rev-vdW-DF2 run on clean Ta(110), ordered monolayer of the thiol C12H26S (R-SH → RS* + ½ H2, R = dodecyl), molecules packed at 5.21 per nm², 2 to a cell (remark: this kind of calculation missed its lab check; such tilts were far too large) finished: average tail tilt angle from the surface normal = 26 degrees
r2SCAN on HSE06 geometries run on monoclinic HfO2 [P21/c], Al on Hf's site next to N on O's site, charge -1, spin 1/2, on the O site with 3 Hf at a mean 2.08 Å, about C1 symmetry, nucleus: Hf with 6 O at 2.04 to 2.27 Å and 1 N at 2.20 Å, 2.2 Å from the atom with the most spin (remark: this charge is never the stable one; the isotropic part lacks core polarization) finished: isotropic component of the ¹⁷⁷Hf hyperfine tensor = -26.4 MHz, ¹⁷⁷Hf dipolar HFC A_dip (A∥ = A_iso + 2A_dip) = -0.78 MHz